Simulation summary

- GaBNP (P3m1), (11-20) surface, 7.9 Å film: r2SCAN+D4 ionization potential (IP) 5.40 eV
- AgBi<sub>2</sub>O<sub>3</sub>F(0 1 0) surface (P2<sub>1</sub>/m), 3.5 Å thick layer: LDA ionization potential (IP) 5.37 eV